Calculated properties

Randomly located silicon vacancy defects (V_Si) in orthorhombic ZrSi (Cmcm, no. 63) (concentration 12% on the silicon sublattice, 6.2 per 100 sites overall, frozen ions, orientationally averaged) was studied in PBEsol + Kubo-Greenwood (remark: not checked against measurements), where its residual (zero-temperature) resistivity equals 150 uOhm cm and its specific residual resistivity of the defects ρ_0/c equals 24 μΩ cm per % of sites.
Within PBEsol + Kubo-Greenwood, a random distribution of Cl on the N sublattice of trigonal Ta2N (P-3m1, no. 164) (concentration 36% on the nitrogen sublattice, 12.1 per 100 sites overall, frozen ions, orientationally averaged) (remark: not checked against measurements; the lattice partly rebuilt itself on relaxing; a cell changed shape, which a film might not allow; not fully relaxed) is found to have a residual (zero-temperature) resistivity of 158 uOhm cm and a specific residual resistivity of the defects ρ_0/c of 13 μΩ cm per % of sites.
A random distribution of Al on the Mo sublattice of tetragonal Mo2N (I41/amd, no. 141) (concentration 5% on the molybdenum sublattice, 3.1 per 100 sites overall, frozen ions, orientationally averaged) was studied in LDA + Kubo-Greenwood on PBEsol geometries (remark: not checked against measurements; the perfect host distorts too; even the perfect host changes shape in PBEsol, so it may not keep this structure), where its residual (zero-temperature) resistivity equals 70.8 uOhm cm and its specific residual resistivity of the defects ρ_0/c equals 23 μΩ cm per % of sites.
Within LDA + Kubo-Greenwood on PBEsol geometries, antisite mixing between the sublattices of tetragonal AlRe2 (I4/mmm, no. 139) (LRO parameter -0.01, ordered = 1, random = 0, no phonons, orientation-averaged) (remark: not checked against measurements; a cell changed shape, which a film might not allow) is found to have a residual (zero-temperature) resistivity of 176 uOhm cm.